At the r²SCAN with spin–orbit coupling level, ScRu3C [Pm-3m] (remark: not checked against measurements) shows a ρ₀λ product (constant mean free path approximation) of 13.1 ×10⁻¹⁶ Ω m².
At the LAK level, Ba1 Ge3 Pd1 [I4mm, #107] (DFT-r2SCAN optimised crystal structure) shows a ρ₀λ product along a (constant mean free path approximation) of 14.2 ×10⁻¹⁶ Ω m², a product of bulk resistivity and electron mean free path for current along c, with constant mean free path of 22.0 ×10⁻¹⁶ Ω m² and a resistivity × mean free path (constant MFP, based on direction-averaged conductivity) of 16.1 ×10⁻¹⁶ Ω m².
According to DFT (PBEsol), Al1 N3 Ti4 [P6_3/mmc, #194] (DFT-r2SCAN optimised crystal structure) has a ρ₀λ product along a (constant mean free path approximation) of 57.1 ×10⁻¹⁶ Ω m², a product of bulk resistivity and electron mean free path for current along c, with constant mean free path of 54.1 ×10⁻¹⁶ Ω m² and a resistivity × mean free path (constant MFP, based on direction-averaged conductivity) of 56.1 ×10⁻¹⁶ Ω m².
According to DFT (r2SCAN), Heusler LuCu2In [Fm-3m, #225] (remark: not checked against measurements) has a ρ₀λ product (constant mean free path approximation) of 13.7 ×10⁻¹⁶ Ω m².
At the hybrid DFT (HSE06) level, Au1 Cu1 Sn1 [I4/mmm, #139] (DFT-r2SCAN optimised crystal structure) shows a ρ₀λ product along a (constant mean free path approximation) of 9.20 ×10⁻¹⁶ Ω m², a product of bulk resistivity and electron mean free path for current along c, with constant mean free path of 15.9 ×10⁻¹⁶ Ω m² and a resistivity × mean free path (constant MFP, based on direction-averaged conductivity) of 10.7 ×10⁻¹⁶ Ω m².
According to hybrid DFT (HSE06), Lu5In3 [P63/mcm] (r2SCAN structure) (remark: a lower, magnetic state may exist) has a ρ₀λ product along a (constant mean free path approximation) of 28.1 ×10⁻¹⁶ Ω m², a product of bulk resistivity and electron mean free path for current along c, with constant mean free path of 22.3 ×10⁻¹⁶ Ω m² and a resistivity × mean free path (constant MFP, based on direction-averaged conductivity) of 25.8 ×10⁻¹⁶ Ω m².
According to LAK, Li1 Rh3 [Imm2, #44] (after r2SCAN structural relaxation, unit cell with a < c < b) has a ρ₀λ product along a (constant mean free path approximation) of 4.62 ×10⁻¹⁶ Ω m², a resistivity–mean free path product for transport along b, constant-λ approximation of 10.4 ×10⁻¹⁶ Ω m², a product of bulk resistivity and electron mean free path for current along c, with constant mean free path of 6.67 ×10⁻¹⁶ Ω m² and a resistivity × mean free path (constant MFP, based on direction-averaged conductivity) of 6.49 ×10⁻¹⁶ Ω m².
According to LAK, C14 Laves phase LuOs2 (DFT-r2SCAN optimised crystal structure) has a ρ₀λ product along a (constant mean free path approximation) of 16.1 ×10⁻¹⁶ Ω m², a product of bulk resistivity and electron mean free path for current along c, with constant mean free path of 6.53 ×10⁻¹⁶ Ω m² and a resistivity × mean free path (constant MFP, based on direction-averaged conductivity) of 10.8 ×10⁻¹⁶ Ω m².
According to DFT (PBEsol), As2 Ba1 Pt1 [Cmcm, #63] (r2SCAN-relaxed structure, c < a < b) has a ρ₀λ product along a (constant mean free path approximation) of 18.1 ×10⁻¹⁶ Ω m², a resistivity–mean free path product for transport along b, constant-λ approximation of 50.2 ×10⁻¹⁶ Ω m², a product of bulk resistivity and electron mean free path for current along c, with constant mean free path of 15.7 ×10⁻¹⁶ Ω m² and a resistivity × mean free path (constant MFP, based on direction-averaged conductivity) of 21.6 ×10⁻¹⁶ Ω m².
According to hybrid DFT (HSE06), La5 Ru2 [C2/c, #15] (r2SCAN-optimized geometry with lattice parameters b < c < a) has a resistivity × mean free path (constant MFP, based on direction-averaged conductivity) of 30.4 ×10⁻¹⁶ Ω m².
According to LAK, Heusler LiNi2Sn (remark: not checked against measurements; the lattice has imaginary phonons at 295 K in one or more functionals) has a ρ₀λ product (constant mean free path approximation) of 7.39 ×10⁻¹⁶ Ω m².
At the DFT (r2SCAN) level, B2 Co2 Y1 [I4/mmm, #139] (remark: not checked against measurements) shows a ρ₀λ product along a (constant mean free path approximation) of 18.2 ×10⁻¹⁶ Ω m², a product of bulk resistivity and electron mean free path for current along c, with constant mean free path of 10.1 ×10⁻¹⁶ Ω m² and a direction-averaged ρ₀λ product (constant mean free path approximation) of 14.4 ×10⁻¹⁶ Ω m².
At the DFT (r2SCAN) level, Al1 Pb3 Zr5 [P6_3/mcm, #193] (DFT-r2SCAN optimised crystal structure) shows a ρ₀λ product along a (constant mean free path approximation) of 39.9 ×10⁻¹⁶ Ω m², a product of bulk resistivity and electron mean free path for current along c, with constant mean free path of 12.5 ×10⁻¹⁶ Ω m² and a resistivity × mean free path (constant MFP, based on direction-averaged conductivity) of 23.1 ×10⁻¹⁶ Ω m².
At the DFT (r2SCAN) level, As1 Cu1 Si1 Zr1 [P4/nmm, #129] (DFT-r2SCAN optimised crystal structure) shows a ρ₀λ product along a (constant mean free path approximation) of 24.9 ×10⁻¹⁶ Ω m², a product of bulk resistivity and electron mean free path for current along c, with constant mean free path of 63.6 ×10⁻¹⁶ Ω m² and a resistivity × mean free path (constant MFP, based on direction-averaged conductivity) of 31.2 ×10⁻¹⁶ Ω m².
At the r²SCAN with spin–orbit coupling level, C11b Zr2Pd (DFT-r2SCAN optimised crystal structure) shows a ρ₀λ product along a (constant mean free path approximation) of 12.2 ×10⁻¹⁶ Ω m², a product of bulk resistivity and electron mean free path for current along c, with constant mean free path of 13.9 ×10⁻¹⁶ Ω m² and a resistivity × mean free path (constant MFP, based on direction-averaged conductivity) of 12.7 ×10⁻¹⁶ Ω m².
According to hybrid DFT (HSE06), Heusler ScCu2In (remark: not checked against measurements) has a ρ₀λ product (constant mean free path approximation) of 14.9 ×10⁻¹⁶ Ω m².
According to r²SCAN with spin–orbit coupling, orthorhombic molybdenum digermanide (r2SCAN-optimized geometry with lattice parameters b < a < c) has a ρ₀λ product along a (constant mean free path approximation) of 112 ×10⁻¹⁶ Ω m², a resistivity–mean free path product for transport along b, constant-λ approximation of 92.5 ×10⁻¹⁶ Ω m², a product of bulk resistivity and electron mean free path for current along c, with constant mean free path of 104 ×10⁻¹⁶ Ω m² and a resistivity × mean free path (constant MFP, based on direction-averaged conductivity) of 102 ×10⁻¹⁶ Ω m².
According to r²SCAN with spin–orbit coupling, Ca1 Ni2 Si1 [P6_3/mmc, #194] (remark: not checked against measurements) has a ρ₀λ product along a (constant mean free path approximation) of 7.49 ×10⁻¹⁶ Ω m², a product of bulk resistivity and electron mean free path for current along c, with constant mean free path of 36.1 ×10⁻¹⁶ Ω m² and a direction-averaged ρ₀λ product (constant mean free path approximation) of 10.2 ×10⁻¹⁶ Ω m².
At the DFT (PBEsol) level, damiaoite (PtIn2) (DFT-r2SCAN optimised crystal structure) shows a ρ₀λ product (constant mean free path approximation) of 9.50 ×10⁻¹⁶ Ω m².
At the LAK level, filled beta-Mn-type Mo3Ni2N (DFT-r2SCAN optimised crystal structure) shows a ρ₀λ product (constant mean free path approximation) of 42.9 ×10⁻¹⁶ Ω m².
At the DFT (r2SCAN) level, L12 LaPd3 (DFT-r2SCAN optimised crystal structure) shows a ρ₀λ product (constant mean free path approximation) of 18.9 ×10⁻¹⁶ Ω m².
At the hybrid DFT (HSE06) level, In2 Li1 Rh1 [Fm-3m, #225] (remark: not checked against measurements) shows a ρ₀λ product (constant mean free path approximation) of 9.44 ×10⁻¹⁶ Ω m².
At the DFT (r2SCAN) level, Bi1 In2 [P6_3/mmc, #194] (DFT-r2SCAN optimised crystal structure) (remark: without dispersion, so weakly bound layers or chains may lie too far apart) shows a ρ₀λ product along a (constant mean free path approximation) of 13.8 ×10⁻¹⁶ Ω m², a product of bulk resistivity and electron mean free path for current along c, with constant mean free path of 13.3 ×10⁻¹⁶ Ω m² and a resistivity × mean free path (constant MFP, based on direction-averaged conductivity) of 13.6 ×10⁻¹⁶ Ω m².
At the r²SCAN (VASP) level, fcc rhodium metal (remark: not checked against measurements) shows a ρ₀λ product (constant mean free path approximation) of 3.26 ×10⁻¹⁶ Ω m².
At the DFT (r2SCAN) level, Ca1 Cu5 [P6/mmm, #191] (remark: not checked against measurements) shows a ρ₀λ product along a (constant mean free path approximation) of 12.5 ×10⁻¹⁶ Ω m², a product of bulk resistivity and electron mean free path for current along c, with constant mean free path of 6.69 ×10⁻¹⁶ Ω m² and a direction-averaged ρ₀λ product (constant mean free path approximation) of 9.67 ×10⁻¹⁶ Ω m².
At the r²SCAN with spin–orbit coupling level, Lu5Pt3 [P63/mcm] (r2SCAN structure) shows a ρ₀λ product along a (constant mean free path approximation) of 27.6 ×10⁻¹⁶ Ω m², a product of bulk resistivity and electron mean free path for current along c, with constant mean free path of 15.8 ×10⁻¹⁶ Ω m² and a resistivity × mean free path (constant MFP, based on direction-averaged conductivity) of 22.1 ×10⁻¹⁶ Ω m².
According to LAK, Bi3 In5 [I4/mcm, #140] (DFT-r2SCAN optimised crystal structure) (remark: without dispersion, so weakly bound layers or chains may lie too far apart) has a ρ₀λ product along a (constant mean free path approximation) of 18.4 ×10⁻¹⁶ Ω m², a product of bulk resistivity and electron mean free path for current along c, with constant mean free path of 24.2 ×10⁻¹⁶ Ω m² and a resistivity × mean free path (constant MFP, based on direction-averaged conductivity) of 20.0 ×10⁻¹⁶ Ω m².
According to DFT (PBEsol), alpha-ThSi2-type lanthanum digermanide (DFT-r2SCAN optimised crystal structure) has a ρ₀λ product along a (constant mean free path approximation) of 20.7 ×10⁻¹⁶ Ω m², a product of bulk resistivity and electron mean free path for current along c, with constant mean free path of 16.2 ×10⁻¹⁶ Ω m² and a resistivity × mean free path (constant MFP, based on direction-averaged conductivity) of 18.9 ×10⁻¹⁶ Ω m².
According to DFT (PBEsol), Ca1 Pt2 [P6_3/mmc, #194] (DFT-r2SCAN optimised crystal structure) has a ρ₀λ product along a (constant mean free path approximation) of 19.2 ×10⁻¹⁶ Ω m², a product of bulk resistivity and electron mean free path for current along c, with constant mean free path of 22.0 ×10⁻¹⁶ Ω m² and a resistivity × mean free path (constant MFP, based on direction-averaged conductivity) of 20.0 ×10⁻¹⁶ Ω m².
According to r²SCAN with spin–orbit coupling, B2 HfRu [Pm-3m] (r2SCAN structure) has a ρ₀λ product (constant mean free path approximation) of 23.9 ×10⁻¹⁶ Ω m².
At the hybrid DFT (HSE06) level, H5 La2 [I4_1/amd, #141] (DFT-r2SCAN optimised crystal structure) shows a ρ₀λ product along a (constant mean free path approximation) of 64.8 ×10⁻¹⁶ Ω m², a product of bulk resistivity and electron mean free path for current along c, with constant mean free path of 28.2 ×10⁻¹⁶ Ω m² and a resistivity × mean free path (constant MFP, based on direction-averaged conductivity) of 45.2 ×10⁻¹⁶ Ω m².
According to r²SCAN with spin–orbit coupling, In2 Ni3 S2 [R-3m, #166] (DFT-r2SCAN optimised crystal structure) has a ρ₀λ product along a (constant mean free path approximation) of 16.9 ×10⁻¹⁶ Ω m², a product of bulk resistivity and electron mean free path for current along c, with constant mean free path of 38.1 ×10⁻¹⁶ Ω m² and a resistivity × mean free path (constant MFP, based on direction-averaged conductivity) of 20.7 ×10⁻¹⁶ Ω m².